Computed values

OsAl (Pm-3m), Fe migration by the vacancy mechanism, on Al's site, paired with a vacancy of Al, rich limits set by the pure elements or spontaneous vacancies, ignoring other compounds by RPBE on r²SCAN geometries (remark: the same calculation in r2SCAN missed its lab check; diffusion in real samples may be far faster) → Ea for diffusion, equilibrium cv, Os-rich 6.15 eV, Ea for diffusion, equilibrium cv, Al-rich 6.87 eV
[Ti(C6H5O)(OH)(H2O)4]²⁺(aq), octahedral, singlet, ligand bound by 1 phenolic O; ligand, in any protonation state: phenolate by ωB97M-V/SMD//B3LYP-D4 with 12 explicit outer waters → sum of IAO charges on the outer-shell water molecules 0.77 e
a-InGaZnO4 with 6.9 surface OH sites per nm², band of the O-H stretch of hydrogen-bonded OH bonded to In and Zn (mixed with the O-H stretch of hydrogen-bonded OH bonded to two Zn; one mode per cell) at the reacting site before the step O-H* + O-SiH2(NEt2)* → (O)2SiH2* + HNEt2 (earlier: SiH2(NEt2)2 binds at O-H and loses NEt2 as HNEt2), cell area 1.2 nm² by r²SCAN+rVV10 (remark: such values missed their lab check in r2SCAN+rVV10; one small patch, and a learned potential made the glass) → harmonic wavenumber 3650 cm^-1, harmonic frequency with H replaced by D 2657 cm^-1
Ta(cyclo[CCHCHCHCH]) adsorbed on Si-terminated TaSi2(10-12) precovered with 11.8 Si per nm², 1.53 nm² cell by rev-vdW-DF2 → Bader charge on the adsorbate (net) 0.07 e, adsorption-induced work function shift Δφ -0.39 eV, highest adsorbate normal-mode frequency (harmonic approximation) 3150 cm^-1
hydroxylated α-Al2O3(0001) with 15.3 bridging OH/nm², reaction O-H* + Ga2Cl6 → O-Ga2Cl5* + HCl (first ligand exchange), 1.37 nm² surface cell by HSE06-D3(BJ)//r²SCAN+rVV10 (remark: not checked against measurements) → reaction energy at the most stable site found, from separated reactants to separated products -1.96 eV
non-crystalline Ga-Zn oxide of metal composition Ga:Zn = 1:1, Ga atom (bonded to 4 O; 3.97 Å from the defect) at interstitial H (charge +1; as a hydroxyl; nearest metals Ga at 2.4 Å, Zn at 2.6 Å, Zn at 2.6 Å, Ga at 2.6 Å and Zn at 2.7 Å) by HSE06 on r²SCAN geometries (remark: such values missed their lab check; a learned potential made the glass) → quadrupole interaction constant C_Q of the ⁷¹Ga nucleus -6.4 MHz
1 ML Ge/Si(001)-2×1, otherwise clean, band of the Ge-H stretch of GeH bonded to Ge and two Si (one mode per cell) at the reacting site after the step SiH2* → SiH* + H* (bridging neighbouring atoms of two dimers in one row (Ge and Ge)), cell area 2.4 nm² by PBEsol (remark: the product may have lower forms) → harmonic wavenumber 1994 cm^-1
wurtzite aluminum nitride (P63mc), zirconium–vacancy defect pair (Zr_Al–Va_N), charge -1, spin 1/2, about Cs symmetry, nucleus: Al with 4 N at 1.87 to 1.90 Å, 3.32 Å from the atom with the most spin, mean of 2 alike by r²SCAN on HSE06 geometries (remark: the isotropic part lacks core polarization) → ²⁷Al isotropic hyperfine coupling constant 7.96 MHz, ²⁷Al anisotropic hyperfine constant b (A∥ = a + 2b) 0.75 MHz
gaseous Hf(EtCp)(NMe2), name: (dimethylamido)(ethylcyclopentadienyl)hafnium by binary-encounter-Bethe (BEB) theory on G0W0 levels//ωB97X-D3(BJ) (remark: not checked against measurements; spin-contaminated) → peak total electron-impact ionisation cross-section 33.6 Å², electron energy at the peak of the ionisation cross section 67 eV
gas-phase abstraction NbH3Cp2 + O → NbH2Cp2 + OH by r²SCAN-D4//ωB97X-D3(BJ) (remark: the same calculation in ωB97M-V missed its lab check on transition metals' reaction enthalpies) → enthalpy of reaction at 298 K -181.7 kJ/mol
wurtzite GaN (P63mc), Fe on Ga's site next to interstitial F, net spin 4 μB at charge 0 and 5 μB at charge -1 by HISS (remark: the same atoms are lower as another defect) → generalised configuration coordinate offset ΔQ between the 0 and -1 charge states 1.24 amu^½ Å, largest atomic displacement between the 0 and -1 charge states 0.14 Å
HCOOH* → COOH* + H* on acac-precovered Ru(0001) (2.5 acac/nm²), 1.59 nm² cell, acac: acetylacetonate by optB88-vdW//rev-vdW-DF2 (remark: the same calculation in rev-vdW-DF2 missed its lab check on clean surfaces' barriers; the saddle is mainly another motion than the bond's breaking; the clean surface's cell may differ in width) → transition-state energy relative to that on the clean surface, both referenced to the gas phase 0.03 eV
a-In–Ga–Zn–O with cation ratio In:Ga:Zn = 10:1:1, In atom (bonded to 4 O; to 5 O without the defect; 2.42 Å from the defect) at an O vacancy (charge 0; the missing O was bonded to 3 In and 1 Ga; nearest metals Ga at 1.7 Å, In at 1.9 Å, In at 2.4 Å, In at 2.9 Å and In at 3.5 Å) by LAK on r²SCAN geometries (remark: such values missed their lab check, which had only other elements; a learned potential made the glass) → ¹¹⁵In quadrupolar coupling constant C_Q 221 MHz
MoO3 model cluster MoO2(OH)-OMoO2OH at the first transition state of its molybdenum–oxygen bond cleavage by HF in aqueous medium, 2 further explicit waters, etchant at 1 mol/L, a path on which the metal first binds the new group; at this point: Mo-F forms and H transfer by B3LYP-D4/C-PCM → d(Mo–O) for the bond to the leaving group 1.870 Å, imag. freq. (abs. value) 56 cm^-1, interatomic distance r(Mo-F) for the developing bond 2.760 Å, angle between the forming bond and the leaving-group bond 77 °
diamond-cubic germanium (Fd-3m), aluminum–oxygen defect pair (Al_Ge–O_i), defect charge -1, Cs point symmetry, lattice constants taken from experiment by r2SCAN → Al–O bond length at the defect (64-site supercell, single k-point) 1.696 Å, total spin magnetic moment 0 μ_B
SiO2(101) (α-cristobalite, 4.9 single silanols/nm²), band of the Si-O stretch of OH bonded to Hf and Si (mixed with the motion of the slab's own bonds; bend of OH bonded to Si; 2 modes per cell) at the reacting site after the step O-HfCl3* + N2H4 → O-HfCl2(NHNH2)* + HCl (earlier: HfCl4 binds at O-H and loses Cl as HCl), cell area 1.6 nm² by r²SCAN+rVV10 (remark: the product may have lower forms; less sure, as it couples to atoms that were held) → relative weight of the specified vibration in the band 47 %
cyclo-CH2CH2CH2CH2CHCH adsorbed on Ir(100) by RPBE//rev-vdW-DF2 (remark: the same calculation in rev-vdW-DF2 missed its lab check) → ΔE_ads (negative for stable adsorption) -0.33 eV, formation energy w.r.t. CH4(g) + H2(g) 5.69 eV
magnesium interfacial diffusion at the coincidence-lattice interface of Ru(0001) against Ti-terminated TiN(111), 16:13 heterointerface supercell, azimuthal angle 13.9°, misfit strain of 0.3% and 0.3% accommodated in TiN by PBEsol (remark: the same calculation in r2SCAN missed its lab check; an idealized interface) → relative energy of substitutional Mg, referenced to the most stable Mg state there 0.00 eV, energy difference between the substitutional Mg–vacancy pair on Ru sites and the most stable state of Mg there 1.67 eV
single Pd adatom on the uncovered wurtzite ZnO(10-10) surface by transition-state theory on PBEsol with r²SCAN+rVV10's prefactor (remark: the same calculation in r2SCAN+rVV10 missed its lab check on barriers) → Γ_hop per path in the second easiest direction at 25 °C 270 s⁻¹, Γ_hop per path in the second easiest direction at 100 °C 25000 s⁻¹, Γ_hop per path in the second easiest direction at 250 °C 4.3e+06 s⁻¹, Γ_hop per path in the second easiest direction at 400 °C 7.5e+07 s⁻¹
ordered Hf0.5Zr0.5O2 (Pc), scandium–yttrium defect pair (Sc_Hf–Y_Zr), polar orthorhombic phase, Hf and Zr in alternate (001) planes, charge -1, spin 1/2, about C1 symmetry, nucleus: Hf with 7 O at 2.03 to 2.26 Å, 4.55 Å from the atom with the most spin by HSE06 (remark: this charge is never the stable one) → integrated spin magnetization in the atom's Voronoi volume 0.002 electrons, integrated p spin density inside the atomic PAW sphere 0.001 electrons
coherent, periodic (111) multilayer of perovskite-phase CaTiO3 and CaHfO3, sublayers of 1 and 1 cation planes, respectively, stress-free P21/c structure by DD-PBE0 on r²SCAN+rVV10 geometries (remark: not checked against measurements) → calculated E_gap 4.87 eV
amorphous Si2N2O with 1.7 NH2, 3.4 OH and 3.4 NH per nm², recoil ejection of O from the surface, kick along the outward normal to the O atom, which has 2 O-Si bonds to the surface and lies 2.79 Å below the highest atom, 1.18 nm² cell at 0 K, one trajectory after a recoil of 17.06 eV by r²SCAN molecular dynamics (remark: a learned potential made the glass) → potential energy change ΔV at 43.6 fs along the trajectory 11.60 eV, potential energy change ΔV at 52.6 fs along the trajectory 11.79 eV
solid W(C14H25N2)2O2 (C14H25N2 has SMILES CC(=NC1CCCCC1)[N-]C1CCCCC1), molecular crystal, space group Pna21, 4 formula units per primitive cell, hypothetical packing copied from the Mo analogue by rev-vdW-DF2 (remark: this method missed its lab check on differences between like compounds; this functional's sublimation energies depend on the pseudopotentials) → ΔE_sub (static, no vibrations) 187.5 kJ/mol, heat of sublimation at 298 K (approximated as static energy − 2RT) 182.5 kJ/mol, ΔE (crystal → unrelaxed gas-phase molecules) 207.2 kJ/mol, negative of the intramolecular strain energy in the crystal -19.7 kJ/mol
gas-phase ligand exchange Ru(dmpd)2 + AlCl3 → Ru(dmpd)Cl + Al(dmpd)Cl2, dmpd: 2,4-dimethylpentadienyl by r²SCAN-D4//ωB97X-D3(BJ) (remark: not checked against measurements) → enthalpy change at 298 K from the separated reactants to the singlet activated complex of step 1 of 2 -27.6 kJ/mol
Cl dopant at the O site of amorphous In-Zn-O with cation ratio In:Zn = 1:2, O site with Zn–O = 1.88 Å and In–O = 2.03, 2.05 Å before defect formation by r2SCAN (remark: a learned potential made the glass; not checked against measurements; one site in one model; includes a lasting rearrangement of the glass) → Fermi level, counted upwards from the conduction band minimum, at which the ion takes two electrons and parts into a neutral O vacancy and a distant ion (charge +1) 0.53 eV
H atom in an interstitial position near the boundary between monoclinic ZrO2(001) and amorphous SiO2, within amorphous SiO2, 1.5 Å off interface 1, attached to 1 O in charge state q = +1, to 1 Si in charge state q = -1 by TASK (remark: one site in one model; includes a wider rearrangement of the stack; not converged with the cell's size; its depth differs with its charge; the same calculation in HSE06 missed its lab check) → ε(+1/-1) − E_VBM (monoclinic ZrO2) 3.86 eV
SiH3SiHSiH3 adsorbed on Ni-terminated δ-Ni2Si(100) (axes b < a < c) precovered with 2.9 PF3 per nm², surface cell area 1.05 nm² by r²SCAN+rVV10//rev-vdW-DF2 (remark: the same calculation in rev-vdW-DF2 missed its lab check on clean surfaces; the layer rearranges into a higher form than its reference, and a lower one may exist; an adsorbate has partly split) → formation energy w.r.t. SiH4(g) + H2(g) -3.39 eV
CoH(PF3)4* → Co(PF3)4* + H* on Si-precovered Co/Si-terminated CoSi(100) (12.8 Si/nm²), surface cell area 1.56 nm² by RPBE//rev-vdW-DF2 (remark: this method puts whole depositions too far uphill) → surface reaction energy ΔE, each adsorbate in its own cell -0.75 eV
gaseous ZnCl(NiPr2), name: chloro(diisopropylamido)zinc by binary-encounter-Bethe (BEB) theory on G0W0 levels//ωB97X-D3(BJ) (remark: not checked against measurements) → electron-impact ionisation rate coefficient for Maxwellian electrons at kT = 2 eV 6.5e-16 m³/s, electron-impact ionisation rate coefficient for Maxwellian electrons at kT = 3 eV 5e-15 m³/s, electron-impact ionisation rate coefficient for Maxwellian electrons at kT = 5 eV 3.3e-14 m³/s, electron-impact ionisation rate coefficient for Maxwellian electrons at kT = 10 eV 1.7e-13 m³/s
adsorbate-free monoclinic HfO2(001) surface, ordered monolayer of the thiol C11H22S (R-SH → RS* + H*, R = undec-10-enyl, H* on a surface anion) by optB88-vdW on rev-vdW-DF2 geometries (remark: this kind of calculation missed its lab check; at one density or more, includes a rearrangement of the surface) → preferred areal density based on per-molecule energy (2.53 versus 3.79) 2.53 molecules/nm²
4H-silicon carbide, iridium-on-silicon substitution, 4H polytype, charge -1, spin 1, on the hexagonal site of Si, about Cs symmetry, nucleus: Si with 4 C at 1.85 to 1.90 Å, 3.08 Å from the atom with the most spin, mean of 2 alike by HSE06 (remark: the ground state is unsure; the isotropic part lacks core polarization) → ²⁹Si A-tensor principal component of least magnitude -9.85 MHz, ²⁹Si hyperfine parameter A2 (principal values ordered by magnitude) -10.3 MHz, ²⁹Si principal hyperfine coupling constant of largest magnitude -11.5 MHz
cobalt occupying nickel sites at a Σ7 (321)/[-111] symmetrical tilt boundary in NiAl with the CsCl structure, solute coverage of 1.09 nm⁻² by r²SCAN + Landauer transport (remark: this method missed its lab check on pure metals' clean boundaries; what a magnetic solute adds depends strongly on the functional; the functionals differ on the solute's moment; may not be converged) → specific resistance of the spin-up channel 1.48 fΩ m², RA_↓ 1.83 fΩ m²